## Zn4Be2As3N9 [#4]
HSE06 results
net magnetization: 0.00 Bohr magnetons per atom

## Y2MgGeO6 [#26], (110) surface
r2SCAN results
depth of the conduction band minimum below the vacuum level in semilocal DFT: 2.95 eV
IE (semilocal DFT): 6.22 eV

## MnPt [P4/mmm], (112) surface
r2SCAN results
surface formation energy: 2.07 J/m2

## Zn3(OH)2Se2 [Fdd2]
HSE06 results
theoretical smallest direct gap: 1.90 eV
theoretical energy gap including spin-orbit interaction: 1.78 eV

## NiPd4 [#87]
r2SCAN results
compression modulus: 178 GPa

## Rh2O3(II)-type Fe2O3
r2SCAN+U results
net magnetization: 0.00 Bohr magnetons per atom
measured: Fe2O3 (maghemite): saturation moment per atom = 0.472 μB (powder)

## Co2Ni2Ga [#139]
r2SCAN results
net magnetization: 0.00 Bohr magnetons per atom

## NiW4Mo3S14 [R3]
r2SCAN+rVV10 results
density ρ: 6.59 g/cc
decomposition energy (negative if stable): 25 meV atom⁻¹
E_coh: 5.41 eV/atom

## Y11Ga20AsO48 [#1]
r2SCANh results
theoretical smallest direct gap: 4.54 eV
density ρ: 5.78 g/cc
decomposition energy (negative if stable): 25 meV atom⁻¹

## BaSr7Si4Se6 [P21/m]
r2SCAN results
volume: 30.4 Å³/atom

## AgAlP2S6 [P21]
r2SCAN+rVV10 results
volume: 20.3 Å³/atom

## CaScIr [#129]
r2SCAN results
compression modulus: 67 GPa

## Be2GeTe4 [#112]
HSE06 results
theoretical energy band gap: 0.00 eV

## LuAl3Te6 [P-31c], (2-1-11) surface
r2SCAN+rVV10 results
surface formation energy: 0.40 J/m2

## CaSc2O4 [#62]
HSE06 results
theoretical smallest direct gap: 5.22 eV

## K2CdO2 [Pbcn]
G0W0 from r2SCAN (with r2SCAN's spin-orbit coupling added) results
theoretical direct QP gap (G₀W₀+SOC): 3.30 eV
theoretical minimum direct gap minus fundamental gap from G0W0 with spin-orbit coupling: 0.05 eV

## tetragonal spinel CuMn2O4
r2SCAN results
net magnetization: 0.00 Bohr magnetons per atom

## Sn3O2F2 [#15]
r2SCAN+rVV10 results
theoretical smallest direct gap: 0.93 eV

## Hf2TaW3 [#166], (01-12) surface
r2SCAN results
surface formation energy: 3.15 J/m2

## Ca4Ce4Al4Ge3SiO24 [#146]
r2SCAN+U results
remark: the magnetic order is undecided
largest local moment: 0.95 μ_B
magnetization: 0.11 T
energy of the lowest non-ferromagnetic order relative to the ferromagnetic state: 0.0 meV per magnetic atom

## Y8C3N [R-3m]
r2SCAN+rVV10 results
formation enthalpy: -0.65 eV/atom

## TaV13S26 [#147]
HSE06 results
theoretical energy band gap: 0.00 eV

## Ti2Fe3Si [#71]
r2SCAN+rVV10 results
volume: 11.7 Å³/atom

## Ni2NbSn [#225], (110) surface, ISPIN = 1
r2SCAN results
workfunction: 4.62 eV